Computed values

ordered W0.5Mo0.5Ge0.5Si1.5 (space group Cm), +3% uniaxial strain parallel to [100] / GGA-PBEsol / longest Ge–X distance (X = first-shell neighbor): 2.710 angstrom / average lateral strain: -0.493 %
ordered Sn0.125Ge0.125Si0.75 (space group Cm), +0.8% equibiaxial strain in (010) / GGA-PBE / longest Ge–X distance (X = first-shell neighbor): 2.466 angstrom / ε⊥ (normal to the (010) plane): -0.367 %
Ge5Si11 (space group Pm), -2% biaxial strain in the (010) plane / r2SCAN meta-GGA / longest Ge–X distance (X = first-shell neighbor): 2.413 angstrom / ε⊥ (normal to the (010) plane): 0.951 %
ordered GeS0.5Se0.5, nanosheet, biaxially strained in plane by -2% / GGA-PBEsol (remark: doubtful) / longest Ge–X distance (X = first-shell neighbor): 2.874 angstrom
Ni4SiGe3 (space group Pm), +1% uniaxial strain along [100] / GGA-PBE / longest Ge–X distance (X = first-shell neighbor): 2.846 angstrom / average lateral strain: -0.350 %
ordered NiGe0.25Si0.75 (space group P2_1), under an applied pressure of 4 GPa / GGA-PBEsol / longest Ge–X distance (X = first-shell neighbor): 2.699 angstrom / relative volume variation: -2.147 %
ordered TiSi0.5Ge0.5O4 (space group Immm), +1% equibiaxial strain in (001) / r2SCAN meta-GGA / longest Ge–X distance (X = first-shell neighbor): 1.917 angstrom / ε⊥ (normal to the (001) plane): -0.228 %
Ga2Al2GeO8 (space group C2/m), +1% uniaxial strain parallel to [010] / GGA-PBEsol / longest Ge–X distance (X = first-shell neighbor): 1.953 angstrom / average lateral strain: -0.294 %
GeSi2O6 (space group C222), +1% uniaxial strain parallel to [010] / GGA-PBE / longest Ge–X distance (X = first-shell neighbor): 1.745 angstrom / average lateral strain: -0.320 %
MnP-type platinum monogermanide (space group Pnma) / GGA-PBEsol / longest Ge–X distance (X = first-shell neighbor): 2.660 angstrom
Ge3Si5 (space group Pmm2), +4.5% biaxial strain in the (001) plane / GGA-PBEsol / longest Ge–X distance (X = first-shell neighbor): 2.458 angstrom / ε⊥ (normal to the (001) plane): -3.764 %
ordered Ge0.5Si2.5N4 (space group Pm), -0.75% uniaxial strain parallel to [001] / GGA-PBE / longest Ge–X distance (X = first-shell neighbor): 1.846 angstrom / average lateral strain: 0.209 %